Crystal  Symmetry  System  Method  Remark  Result
BaCdGe  P63/mmc  on the lattice of BaAuGe  r2SCAN  -  average distance from each atom to its closest neighbor 2.903 Å; average of the 3 shortest interatomic distances from the Cd site 2.573 Å
Mg2ZnCd3Se6  P1  -  PBEsol  doubtful  static dielectric constant κ 9.3
YWB4  P6/mmm  -  PBEsol  without LO-TO splitting  ω_max(Γ) 757 1/cm
Zr4CN  Cmmm  -2% biaxial strain parallel to (010)  TM  -  atomic volume 16.0 Å^3/atom
Mo3WO12  Cm  -1.2% biaxial strain parallel to (001)  PBEsol  -  E_strained − E_unstrained 2.355 meV/atom; half-trace of the in-plane stress tensor (compression negative) -2.374 GPa
Ca3GaAsO3  P63/mmc  -  DD-RSH-CAM  -  calculated band gap 1.89 eV
Na2TaBiO6  R3  -0.8% biaxial strain parallel to (0001)  r2SCAN  -  static dielectric constant κ 34.7
MgTl2O2  R-3m  -  r2SCAN+rVV10  -  hole effective mass mh* harmonically averaged over directions 0.630 mₑ